Computed values

An O atom (bonded to 2 In and 2 Zn; 3.93 Å from the defect) at an O vacancy (charge +2; the missing O was bonded to 2 Ga and 1 Zn; nearest metals Zn at 1.6 Å, Ga at 2.3 Å, Ga at 2.3 Å, Ga at 2.6 Å and Ga at 3.2 Å) in amorphous-phase InGaZnO<sub>4</sub> was studied in LAK on r2SCAN geometries (remark: such values missed their lab check; a learned potential made the glass), where its oxygen-17 quadrupolar coupling C_Q equals 3.20 MHz.